Calculated properties

Q: What does LAK on r2SCAN geometries give for an O atom (bonded to 2 Ga and 1 Zn; 3.01 Å from the defect) at an O vacancy holding one H (charge +1; as H on metal; the missing O was bonded to 2 Ga and 1 Zn; nearest metals Ga at 1.7 Å, Ga at 1.9 Å, Zn at 2.3 Å, Ga at 3.6 Å and In at 3.8 Å) in amorphous InGaZnO4 of low density (4.75 g/cm³) (remark: such values missed their lab check; a learned potential made the glass)?
A: The C_Q(¹⁷O) is 4.18 MHz.

Task: estimate the LAK on r2SCAN geometries result for an O atom (bonded to 2 In and 2 Zn at 1.88 to 2.22 Å) in amorphous oxide with a metal composition of In:Ga:Zn = 5:1:6 (defect-free, quenched sample 4) (remark: such values missed their lab check; a learned potential made the glass).
Answer: C_Q(¹⁷O) -1.91 MHz

Task: estimate the r²SCAN result for an O atom (bonded to 2 In and 1 Ga; 1.58 Å from the defect) at interstitial H (charge +1; as a hydroxyl; nearest metals Ga at 2.3 Å, In at 2.4 Å, Ga at 2.5 Å, Ga at 2.8 Å and In at 3.0 Å) in amorphous oxide with a metal composition of In:Ga:Zn = 2:1:1 (remark: such values missed their lab check; a learned potential made the glass).
Answer: C_Q(¹⁷O) -3.78 MHz and η (EFG) 0.84

Q: What does r²SCAN give for an O atom (neighbours Ga at 1.82 Å (which has 4 O), Ga at 1.87 Å (3 O), Zn at 2.04 Å (5 O); 3.13 Å from the defect) at an O vacancy (charge 0; the missing O was bonded to 1 Ga and 2 Zn; nearest metals Ga at 1.6 Å, Zn at 1.7 Å, Zn at 1.8 Å, In at 3.0 Å and Ga at 3.4 Å) in amorphous oxide with a metal composition of In:Ga:Zn = 5:1:3 (remark: such values missed their lab check; a learned potential made the glass)?
A: The C_Q(¹⁷O) is 5.70 MHz and the η (EFG) is 0.21.